1. YHSe in P-6m2: DFT-r2SCAN V/N 17 Å3/atom
2. PbSn2F6 (lead tin fluoride) in P1: r2SCAN+rVV10 theoretical E_g^dir 3.69 eV
3. KTaS5 (potassium tantalum sulfide) in C2221: DFT-HSE06 theoretical VBM–CBM gap 1.1 eV
4. Rb2AgAuCl6 (rubidium silver gold chloride) in I4/mmm: HSEsol theoretical E_g^dir 1.43 eV, ρ 4.09 g/cm^3, signed distance to the hull of all other phases (positive above) 8 meV per atom